amorphous Al2O3 surface with F at an areal density of 7.2 atoms/nm², Ta atom (bonded to 5 Cl, and to O of the surface) of intact adsorbed TaCl5, θ = 0.90 nm⁻² / r²SCAN+rVV10 (remark: one small patch, and a learned potential made the glass; the surface is metastable, as it has a lower form; a bond of the surface opens) / d_min(Ta–Cl): 2.25 Å / largest bonded Ta–Cl distance: 2.72 Å / tantalum–oxygen bond distance to the surface: 1.86 Å / vertical distance above the highest heavy atom of the adsorbate-free surface: 1.2 Å
α-SiO2(0001) (quartz) with 9.7 geminal Si–OH groups per nm², Ta atom (bonded to 5 Cl, and to O of the surface) of intact adsorbed TaCl5, θ = 0.70 nm⁻² / r²SCAN+rVV10 / d_min(Ta–Cl): 2.26 Å / largest bonded Ta–Cl distance: 2.38 Å / tantalum–oxygen bond distance to the surface: 2.28 Å / vertical distance above the highest heavy atom of the adsorbate-free surface: 2.5 Å